Simulation summary

Task: estimate the r2SCAN with spin–orbit coupling result for In2 S3 Se1 Zn1 (P2/m).
Answer: spin-splitting energy ΔE (VB) 0.00 meV, linear spin-splitting coefficient for holes 0.00 eV Å, energy separation of the spin-split conduction bands 0.00 meV and linear spin-splitting coefficient of the conduction band 0.00 eV Å

Task: estimate the r2SCAN with spin–orbit coupling result for Ba6 O18 W3 Y2 (R$\bar{3}$m).
Answer: spin-splitting energy ΔE (VB) 0.00 meV, linear spin-splitting coefficient for holes 0.00 eV Å, energy separation of the spin-split conduction bands 0.00 meV and linear spin-splitting coefficient of the conduction band 0.00 eV Å

Task: estimate the r2SCAN with spin–orbit coupling result for O8 P2 Rb2 Zr1 (P$\bar{3}$).
Answer: spin-splitting energy ΔE (VB) 0.00 meV, linear spin-splitting coefficient for holes 0.00 eV Å, energy separation of the spin-split conduction bands 0.00 meV and linear spin-splitting coefficient of the conduction band 0.00 eV Å

Task: estimate the r2SCAN with spin–orbit coupling result for Mg1 O4 S1 (I4$_1$/amd).
Answer: spin-splitting energy ΔE (VB) 0.00 meV, linear spin-splitting coefficient for holes 0.00 eV Å, energy separation of the spin-split conduction bands 0.00 meV and linear spin-splitting coefficient of the conduction band 0.00 eV Å

Q: What does r2SCAN with spin–orbit coupling give for C$_6$H$_6$N$_4$O (P2$_1$/c)?
A: The spin-splitting energy ΔE (VB) is 0.00 meV, the linear spin-splitting coefficient for holes is 0.00 eV Å, the energy separation of the spin-split conduction bands is 0.00 meV and the linear spin-splitting coefficient of the conduction band is 0.00 eV Å.

Task: estimate the r2SCAN with spin–orbit coupling result for Bi4 Cl2 Ru1 (I4/m).
Answer: spin-splitting energy ΔE (VB) 0.00 meV, linear spin-splitting coefficient for holes 0.00 eV Å, energy separation of the spin-split conduction bands 0.00 meV and linear spin-splitting coefficient of the conduction band 0.00 eV Å

Q: What does r2SCAN with spin–orbit coupling give for Ag2 F6 Pt1 (P4$_2$/mnm)?
A: The spin-splitting energy ΔE (VB) is 0.00 meV, the linear spin-splitting coefficient for holes is 0.00 eV Å, the energy separation of the spin-split conduction bands is 0.00 meV and the linear spin-splitting coefficient of the conduction band is 0.00 eV Å.

Q: What does r2SCAN with spin–orbit coupling give for Nb1 Po2 Rb3 Se2 (Fmm2)?
A: The spin-splitting energy ΔE (VB) is 7 meV, the linear spin-splitting coefficient for holes is 0.07 eV Å, the energy separation of the spin-split conduction bands is 6 meV and the linear spin-splitting coefficient of the conduction band is 0.19 eV Å.

Q: What does r2SCAN with spin–orbit coupling give for Na1 O8 Se2 Tl3 (P$\bar{3}$m1)?
A: The spin-splitting energy ΔE (VB) is 0.00 meV, the linear spin-splitting coefficient for holes is 0.00 eV Å, the energy separation of the spin-split conduction bands is 0.00 meV and the linear spin-splitting coefficient of the conduction band is 0.00 eV Å.

Task: estimate the r2SCAN with spin–orbit coupling result for C$_{12}$H$_{18}$CdN$_2$O$_6$ (C2/c).
Answer: spin-splitting energy ΔE (VB) 0.00 meV, linear spin-splitting coefficient for holes 0.00 eV Å, energy separation of the spin-split conduction bands 0.00 meV and linear spin-splitting coefficient of the conduction band 0.00 eV Å

Q: What does r2SCAN with spin–orbit coupling give for Hf1 P2 Se6 (Fdd2)?
A: The spin-splitting energy ΔE (VB) is 21 meV, the energy separation of the spin-split conduction bands is 6 meV and the linear spin-splitting coefficient of the conduction band is 0.06 eV Å.

Q: What does r2SCAN with spin–orbit coupling give for Cl6 Rb1 Sc1 Zn1 (P$\bar{3}$1c)?
A: The spin-splitting energy ΔE (VB) is 0.00 meV, the linear spin-splitting coefficient for holes is 0.00 eV Å, the energy separation of the spin-split conduction bands is 0.00 meV and the linear spin-splitting coefficient of the conduction band is 0.00 eV Å.

Task: estimate the r2SCAN with spin–orbit coupling result for MgAl$_2$(AsO$_4$)$_2$(OH)$_2$·8H$_2$O (P$\bar{1}$).
Answer: spin-splitting energy ΔE (VB) 0.00 meV, linear spin-splitting coefficient for holes 0.00 eV Å, energy separation of the spin-split conduction bands 0.00 meV and linear spin-splitting coefficient of the conduction band 0.00 eV Å

Task: estimate the r2SCAN with spin–orbit coupling result for MgPTe3 (R-3).
Answer: spin-splitting energy ΔE (VB) 0.00 meV, linear spin-splitting coefficient for holes 0.00 eV Å, energy separation of the spin-split conduction bands 0.00 meV and linear spin-splitting coefficient of the conduction band 0.00 eV Å

Q: What does r2SCAN with spin–orbit coupling give for Al1 Na3 P2 (Ibam)?
A: The spin-splitting energy ΔE (VB) is 0.00 meV, the linear spin-splitting coefficient for holes is 0.00 eV Å, the energy separation of the spin-split conduction bands is 0.00 meV and the linear spin-splitting coefficient of the conduction band is 0.00 eV Å.

Task: estimate the r2SCAN with spin–orbit coupling result for Cd1 Cs1 Se3 Y1 (Cmcm).
Answer: spin-splitting energy ΔE (VB) 0.00 meV, linear spin-splitting coefficient for holes 0.00 eV Å, energy separation of the spin-split conduction bands 0.00 meV and linear spin-splitting coefficient of the conduction band 0.00 eV Å

Task: estimate the r2SCAN with spin–orbit coupling result for As2 Cd1 Cs2 Mg1 (P$\bar{4}$m2).
Answer: spin-splitting energy ΔE (VB) 0.00 meV and energy separation of the spin-split conduction bands 0.00 meV

Q: What does r2SCAN with spin–orbit coupling give for Ga1 Sc3 Te6 (Cmc2$_1$)?
A: The spin-splitting energy ΔE (VB) is 1 meV, the linear spin-splitting coefficient for holes is 0.13 eV Å and the energy separation of the spin-split conduction bands is 3 meV.

Task: estimate the r2SCAN with spin–orbit coupling result for C$_{14}$H$_{13}$ClN$_2$PdS (P$\bar{1}$).
Answer: spin-splitting energy ΔE (VB) 0.00 meV, linear spin-splitting coefficient for holes 0.00 eV Å, energy separation of the spin-split conduction bands 0.00 meV and linear spin-splitting coefficient of the conduction band 0.00 eV Å

Q: What does r2SCAN with spin–orbit coupling give for C$_{20}$H$_{30}$N$_4$O$_{10}$ (P$\bar{1}$)?
A: The spin-splitting energy ΔE (VB) is 0.00 meV, the linear spin-splitting coefficient for holes is 0.00 eV Å, the energy separation of the spin-split conduction bands is 0.00 meV and the linear spin-splitting coefficient of the conduction band is 0.00 eV Å.

Task: estimate the r2SCAN with spin–orbit coupling result for KNaSnF6 (Pna21).
Answer: spin-splitting energy ΔE (VB) 0.00 meV and energy separation of the spin-split conduction bands 0.00 meV

Task: estimate the r2SCAN with spin–orbit coupling result for TlBiP2Se6 (P21/c).
Answer: spin-splitting energy ΔE (VB) 0.00 meV, linear spin-splitting coefficient for holes 0.00 eV Å, energy separation of the spin-split conduction bands 0.00 meV and linear spin-splitting coefficient of the conduction band 0.00 eV Å

Q: What does r2SCAN with spin–orbit coupling give for Cl3 I1 Pd1 Tl2 (Amm2)?
A: The spin-splitting energy ΔE (VB) is 0.00 meV, the energy separation of the spin-split conduction bands is 12 meV and the linear spin-splitting coefficient of the conduction band is 0.10 eV Å.

Task: estimate the r2SCAN with spin–orbit coupling result for InSeS (P21/c).
Answer: spin-splitting energy ΔE (VB) 0.00 meV, linear spin-splitting coefficient for holes 0.00 eV Å, energy separation of the spin-split conduction bands 0.00 meV and linear spin-splitting coefficient of the conduction band 0.00 eV Å

Task: estimate the r2SCAN with spin–orbit coupling result for TlSO2Br (Pmmn).
Answer: spin-splitting energy ΔE (VB) 0.00 meV, linear spin-splitting coefficient for holes 0.00 eV Å, energy separation of the spin-split conduction bands 0.00 meV and linear spin-splitting coefficient of the conduction band 0.00 eV Å

Q: What does r2SCAN with spin–orbit coupling give for Hf2RuPdBi2 (I-42d)?
A: The spin-splitting energy ΔE (VB) is 6 meV, the linear spin-splitting coefficient for holes is 0.19 eV Å, the energy separation of the spin-split conduction bands is 0.00 meV and the linear spin-splitting coefficient of the conduction band is 0.05 eV Å.

Q: What does r2SCAN with spin–orbit coupling give for Ba1 Ca1 P2 Zn1 (Cmc2$_1$)?
A: The spin-splitting energy ΔE (VB) is 16 meV, the linear spin-splitting coefficient for holes is 0.49 eV Å and the energy separation of the spin-split conduction bands is 0.00 meV.

Q: What does r2SCAN with spin–orbit coupling give for strontianite (SrCO$_3$) (Pnma)?
A: The spin-splitting energy ΔE (VB) is 0.00 meV, the linear spin-splitting coefficient for holes is 0.00 eV Å, the energy separation of the spin-split conduction bands is 0.00 meV and the linear spin-splitting coefficient of the conduction band is 0.00 eV Å.

Q: What does r2SCAN with spin–orbit coupling give for Ga2 Mg2 Te5 (P$\bar{3}$m1)?
A: The spin-splitting energy ΔE (VB) is 0.00 meV, the linear spin-splitting coefficient for holes is 0.00 eV Å, the energy separation of the spin-split conduction bands is 0.00 meV and the linear spin-splitting coefficient of the conduction band is 0.00 eV Å.

Q: What does r2SCAN with spin–orbit coupling give for Cs1 O2 P1 S1 (P2$_1$/c)?
A: The spin-splitting energy ΔE (VB) is 0.00 meV, the linear spin-splitting coefficient for holes is 0.00 eV Å, the energy separation of the spin-split conduction bands is 0.00 meV and the linear spin-splitting coefficient of the conduction band is 0.00 eV Å.

Task: estimate the r2SCAN with spin–orbit coupling result for C$_{20}$H$_{10}$N$_4$O$_2$ (P$\bar{1}$).
Answer: spin-splitting energy ΔE (VB) 0.00 meV, linear spin-splitting coefficient for holes 0.00 eV Å, energy separation of the spin-split conduction bands 0.00 meV and linear spin-splitting coefficient of the conduction band 0.00 eV Å

Q: What does r2SCAN with spin–orbit coupling give for Rb2 S2 (Immm)?
A: The spin-splitting energy ΔE (VB) is 0.00 meV, the linear spin-splitting coefficient for holes is 0.00 eV Å, the energy separation of the spin-split conduction bands is 0.00 meV and the linear spin-splitting coefficient of the conduction band is 0.00 eV Å.